Within harmonic transition-state theory on optB88-vdW//rev-vdW-DF2, the reaction Co(tmeda)Cl2* → Co(CH3N(CH2)CH2CH2N(CH3)CH3)Cl2* + H* on Co/Si-terminated CoSi(100) precovered with 6.4 Cl per nm² (1.56 nm² cell, tmeda: tetramethylethylenediamine) (remark: the same calculation in rev-vdW-DF2 missed its lab check on clean surfaces' barriers; the barrier may be too low, as DFT didn't follow the whole path; any barrier to entering the layer is left out; may be too fast, as any rise to the separated fragments isn't counted) is found to have a log10 of the reaction probability per collision from the gas (300 °C, if the layer doesn't block it) of -5.3.

Within harmonic transition-state theory on optB88-vdW//rev-vdW-DF2, the decomposition of *Ir(CH2CHCH2)3 to *Ir(CH2CHCH2)2 and *CH2CHCH2 on NH-modified Ir(111) (NH coverage 3.7 nm⁻²) (in-plane cell area 1.61 nm²) (remark: the same calculation in rev-vdW-DF2 missed its lab check on clean surfaces' barriers; counts from the reactant's rearranged layer; the top may be too high, as its layer is in a higher form than the reactant's; the search may have missed a lower arrangement of the layer; any barrier to entering the layer is left out; DFT didn't follow the whole path; the saddle is mainly another motion than the bond's breaking; may be too fast, as any rise to the separated fragments isn't counted) is found to have a log10 of the reaction probability per collision from the gas (300 °C, if the layer doesn't block it) of -4.6.

Within harmonic transition-state theory on optB88-vdW//rev-vdW-DF2, the reaction Cu(dmap)2* → Cu(CH3N(CH3)CH2C(CH3)O)(dmap)* + H* on Al-terminated θ-CuAl2(001) precovered with 16.4 H per nm² (1.83 nm² cell, dmap: 1-dimethylamino-2-propoxide) (remark: the same calculation in rev-vdW-DF2 missed its lab check on clean surfaces' barriers; the saddle has no imaginary mode on a rigid slab; the surface itself rearranges; the layer rearranges into a higher form than its reference, and a lower one may exist; may include a further rebuilding of the surface; may be too fast, as any rise to the separated fragments isn't counted) is found to have a log10 of the reaction probability per collision from the gas (300 °C, if the layer doesn't block it) of 0.0.

Within harmonic transition-state theory on rev-vdW-DF2, the surface reaction SiHCl3_ad → SiCl3_ad + H_ad on Si-terminated MoSi2(112) (tetragonal phase) in the presence of 5.6 coadsorbed I per nm² (in-plane cell area 1.24 nm²) (remark: this method missed its lab check on clean surfaces' barriers; the barrier may be too high, as the path starts above the reactants' lowest state; the surface itself rearranges; the layer rearranges into a higher form than its reference, and a lower one may exist; the search may have missed a lower arrangement of the layer; may be too fast, as any rise to the separated fragments isn't counted) is found to have a log10 of the reaction probability per collision from the gas (300 °C, if the layer doesn't block it) of -19.3.

Within harmonic transition-state theory on RPBE//rev-vdW-DF2, the reaction AlCpI2* → AlCpI* + I* on Al/Cu-terminated η2-CuAl(001) (axes b < c < a) (remark: the barrier may be too low, as DFT didn't follow the whole path) is found to have a log10 of the reaction probability per collision from the gas (300 °C) of 0.0.

Within harmonic transition-state theory on RPBE//rev-vdW-DF2, the reaction Ru(chd)(CO)3* → Ru(CO)3* + chd* on Al-terminated RuAl(100) precovered with 4.3 C2H5 per nm² (1.61 nm² cell, chd: 1,3-cyclohexadiene) (remark: any barrier to entering the layer is left out; may be too fast, as any rise to the separated fragments isn't counted) is found to have a log10 of the reaction probability per collision from the gas (300 °C, if the layer doesn't block it) of -29.4.

Within harmonic transition-state theory on optB88-vdW//rev-vdW-DF2, the surface reaction HCHO_ads → HCO_ads + H_ads on Mo(110) with 2.9 × 10¹⁴ cm⁻² of preadsorbed (CH3)3CN (in-plane cell area 1.75 nm²) (remark: the same calculation in rev-vdW-DF2 missed its lab check on clean surfaces' barriers; any barrier to entering the layer is left out) is found to have a log10 of the reaction probability per collision from the gas (300 °C, if the layer doesn't block it) of 0.0.

the reaction SiCl4* → SiCl3* + Cl* on Si-terminated NiSi2(111) precovered with 5.2 CH2CHCH2 per nm² (in-plane cell area 1.15 nm²) was studied in harmonic transition-state theory on RPBE//rev-vdW-DF2 (remark: the layer has a lower arrangement that the search missed; the surface itself rearranges; the search may have missed a lower arrangement of the layer; the barrier may be too low, as DFT didn't follow the whole path; may be too fast, as any rise to the separated fragments isn't counted), where its log10 of the reaction probability per collision from the gas (300 °C, if the layer doesn't block it) equals -32.9.

the surface reaction SiHCl3_ad → SiCl3_ad + H_ad on Si-terminated WSi2(112) (tetragonal phase) in the presence of 14.5 coadsorbed F per nm² (in-plane cell area 1.24 nm²) was studied in harmonic transition-state theory on rev-vdW-DF2 (remark: this method missed its lab check on clean surfaces' barriers; the layer has a lower arrangement that the search missed; the surface itself rearranges; counts from the reactant's rearranged layer; may include a further rebuilding of the surface; the barrier may be too low, as DFT didn't follow the whole path; may be too fast, as any rise to the separated fragments isn't counted), where its log10 of the reaction probability per collision from the gas (300 °C, if the layer doesn't block it) equals -14.8.

the reaction Ru(cymene)(tmm)* → Ru(tmm)* + cymene* on Ru(0001) precovered with 1.9 tmm per nm² (1.59 nm² cell, cymene: p-cymene, tmm: trimethylenemethane) was studied in harmonic transition-state theory on RPBE//rev-vdW-DF2 (remark: DFT didn't follow the whole path; may be too fast, as any rise to the separated fragments isn't counted), where its log10 of the reaction probability per collision from the gas (300 °C, if the layer doesn't block it) equals -27.3.

Within harmonic transition-state theory on RPBE//rev-vdW-DF2, the reaction AlCl3* → AlCl2* + Cl* on Al/Ni-terminated NiAl(110) precovered with 3.2 PF3 per nm² (0.94 nm² cell) (remark: may be too fast, as any rise to the separated fragments isn't counted) is found to have a log10 of the reaction probability per collision from the gas (300 °C, if the layer doesn't block it) of -9.8.

the surface reaction CH3OH_ads → CH2OH_ads + H_ads on Rh(111) with 3.0 × 10¹⁴ cm⁻² of preadsorbed PF3 (in-plane cell area 1.01 nm²) was studied in harmonic transition-state theory on RPBE//rev-vdW-DF2 (remark: any barrier to entering the layer is left out), where its log10 of the reaction probability per collision from the gas (300 °C, if the layer doesn't block it) equals -10.6.

the splitting of surface-bound Si3H8 into adsorbed SiH3SiHSiH3 and one hydrogen adatom on the silicon-terminated (10-12) face of NbSi2 precovered with 6.5 bromine atoms per square nanometer (in-plane cell area 1.53 nm²) was studied in harmonic transition-state theory on rev-vdW-DF2 (remark: this method missed its lab check on clean surfaces' barriers; the surface itself rearranges; the layer rearranges into a higher form than its reference, and a lower one may exist; the barrier may be far too high, as the top wasn't joined to the reactant; getting through the layer probably has a higher barrier; no saddle, as the path falls straight to the products), where its log10 of the reaction probability per collision from the gas (300 °C, if the layer doesn't block it) equals -10.2.

the reaction AlH3(N(CH3)3)* → AlH3* + N(CH3)3* on Al/Rh-terminated RhAl(110) precovered with 15.8 Al per nm² (in-plane cell area 1.01 nm²) was studied in harmonic transition-state theory on RPBE//rev-vdW-DF2 (remark: the barrier may be too high, as the path starts above the reactants' lowest state; the surface itself rearranges; may be too fast, as any rise to the separated fragments isn't counted), where its log10 of the reaction probability per collision from the gas (300 °C) equals -4.9.

the reaction Sc(MeCp)3* → Sc(cyclo[C(CH2)CHCHCHCH])(MeCp)2* + H* on Al/Sc-terminated Al3Sc(111) precovered with 3.4 C2H5 per nm² (in-plane cell area 2.03 nm²) was studied in harmonic transition-state theory on r2SCAN+rVV10//rev-vdW-DF2 (remark: the same calculation in rev-vdW-DF2 missed its lab check on clean surfaces' barriers; the surface itself rearranges; the layer rearranges into a higher form than its reference, and a lower one may exist; any barrier to entering the layer is left out; may be too fast, as any rise to the separated fragments isn't counted), where its log10 of the reaction probability per collision from the gas (300 °C, if the layer doesn't block it) equals -9.7.

the reaction CoCl2* → CoCl* + Cl* on Si-terminated CoSi2(111) precovered with 5.4 CH3 per nm² (in-plane cell area 1.12 nm²) was studied in harmonic transition-state theory on RPBE//rev-vdW-DF2 (remark: the saddle has no imaginary mode on a rigid slab; the surface itself rearranges), where its log10 of the reaction probability per collision from the gas (300 °C, if the layer doesn't block it) equals 0.0.

Within harmonic transition-state theory on optB88-vdW//rev-vdW-DF2, the reaction SiH3Cl* → SiH3* + Cl* on Si-terminated IrSi(011) (axes b < a < c) precovered with 19.1 Ir per nm² (in-plane cell area 1.57 nm²) (remark: the same calculation in rev-vdW-DF2 missed its lab check on clean surfaces' barriers; the path may rise further; only an estimate, as no saddle converged; may be too fast, as any rise to the separated fragments isn't counted; a reactant or product has no intact minimum; further bonds break past the saddle) is found to have a log10 of the reaction probability per collision from the gas (300 °C) of -0.2.

Within harmonic transition-state theory on RPBE//rev-vdW-DF2, the reaction Ti(N(CH3)2)3(Cp)* → Ti(N(CH3)2)2(Cp)* + N(CH3)2* on Si-terminated C54-TiSi2(111) precovered with 7.7 CH3 per nm² (in-plane cell area 1.82 nm²) (remark: the barrier may be too high, as the path starts above the reactants' lowest state; the surface itself rearranges; the layer rearranges into a higher form than its reference, and a lower one may exist; may be too fast, as any rise to the separated fragments isn't counted) is found to have a log10 of the reaction probability per collision from the gas (300 °C, if the layer doesn't block it) of -42.7.

the reaction Rh(CH2CHCH2)(CO)2* → Rh(CH2CCH2)(CO)2* + H* on Si-terminated MnP-type RhSi(011) (axes b < a < c) precovered with 7.6 I per nm² (1.58 nm² cell) was studied in harmonic transition-state theory on optB88-vdW//rev-vdW-DF2 (remark: the same calculation in rev-vdW-DF2 missed its lab check on clean surfaces' barriers; may be too fast, as any rise to the separated fragments isn't counted), where its log10 of the reaction probability per collision from the gas (300 °C, if the layer doesn't block it) equals -23.6.